We ran optB88-vdW on SnGeSSe (R3m) and found that its CBM effective mass is 0.18 mₑ.
When PbLaTe₂ (P4/mmm) is calculated with GGA-PBEsol, the cell volume per atom is 33.5 Å³ per atom.
When GaBP₂ (P-4m2) is calculated with mBJ, the hole effective mass (harmonic mean over directions) is 0.305 mₑ.
We ran r²SCAN on rock-salt LaSe (Fm-3m) and found that its density of electronic states g(E) within roughly 0.2 eV on either side of the Fermi level is 0.608 states/eV per atom, its mean Fermi velocity ⟨vF⟩ is 6.815 10⁵ m/s, its arithmetic mean of the Voigt and Reuss shear moduli is 34.21 GPa, its aggregate Young's modulus Y (VRH) is 88.77 GPa, its C11 is 178.3 GPa and its C12 is 20.34 GPa.
We ran r²SCAN on ScAlN2 (P4/nmm) (+0.8% biaxial strain in the (001) plane) and found that its perpendicular strain ε⊥ along the (001) normal is -0.515 %.
We ran GGA-PBEsol on IrCu (P4/mmm) and found that its bulk modulus K is 260 GPa.
When Cu₃Ni (P-6m2) is calculated with GGA-PBEsol (remark: doubtful), the electron-phonon coupling strength λ is 0.128.
We ran GGA-PBEsol on epsilon-TiH2 (I4/mmm) (+2.25% shear strain between [001] and [110]) and found that its softest optical mode frequency at q = 0 (negative if unstable) is 1134 cm-1, its electron-phonon coupling strength λ is 0.248 and its electron mean free path (EMFP) at 300 K is 7.493 nm.